Calculated properties

formula	space group	case	method	result
WReSe4	P21/m, monoclinic	4 GPa	PBE+D3(BJ)	electronic DOS in a window of about ±0.4 eV centered on the Fermi energy 0.315 states/eV per atom
Zr2Si4C3Ge3	P3m1, trigonal	-	DFT (LDA)	electronic DOS in a window of about ±0.4 eV centered on the Fermi energy 0.309 states/eV per atom
ScTaMn4	P-6m2, hexagonal	+2.4% equibiaxial strain in (0001)	DFT-PBEsol	electronic DOS in a window of about ±0.4 eV centered on the Fermi energy 1.337 states/eV per atom; strain energy Es 14.97 meV atom⁻¹; mean in-plane stress (negative in compression) 7.596 GPa
ZrTiV2O8	C222, orthorhombic	[100] axis strained by -1.5%, remaining dimensions unchanged	DFT-PBEsol	electronic DOS in a window of about ±0.4 eV centered on the Fermi energy 0.417 states/eV per atom; spin polarisation of the electronic states near the Fermi level 87.51 %; maximum local spin moment 0.939 μB; strain energy Es 2.823 meV atom⁻¹; uniaxial stress σ (positive in tension) -4.775 GPa